First-principles data

[DFT (PBEsol)] Mn3Fe5 (space group Pmm2) (remark: doubtful): volume = 10 A^3/atom